monoclinic Na2AgSbS3 (#8) by r2SCAN → electronic permittivity by r2SCAN 5.28
Pb2ThO4 (I4/mmm) by r2SCAN → electronic permittivity by r2SCAN 5.51
SrMgAsH (P3m1) by r2SCAN → electronic permittivity by r2SCAN 6.91
rhombohedral Ba2PbWO6 (#148) by r2SCAN → electronic permittivity by r2SCAN 5.30
monoclinic K2NbO3(OH) (#6) by r2SCAN → electronic permittivity by r2SCAN 3.67
orthorhombic Ba2TiO4 (barium orthotitanate) (#42) by r2SCAN → electronic permittivity by r2SCAN 4.63
orthorhombic AgHgNO3 (#44) by r2SCAN → electronic permittivity by r2SCAN 4.44
monoclinic AgAuF4 (silver tetrafluoroaurate) (#12) by r2SCAN → electronic permittivity by r2SCAN 4.16
tetragonal RbBr3 (rubidium tribromide) (#140) by r2SCAN → electronic permittivity by r2SCAN 4.15
rhombohedral Ba2Mg(BO3)2 (#166) by r2SCAN → electronic permittivity by r2SCAN 3.27
tetragonal KAgZnS2 (#119) by r2SCAN → electronic permittivity by r2SCAN 5.15
rhombohedral ordered Mg0.5Cd0.5O (#166) by r2SCAN → electronic permittivity by r2SCAN 4.18